According to HSE06, the complex formed by substitutional magnesium on the aluminum site and substitutional zinc on the aluminum site in alpha-Al$_{2}$O$_{3}$ (charge 0, spin 1, about C1 symmetry, nucleus: O with 3 Al at 1.85 to 1.98 Å and 1 Zn at 1.93 Å, 2.89 Å from the atom with the most spin) has a net p spin on the atom (in its PAW sphere) of 0.146 electrons.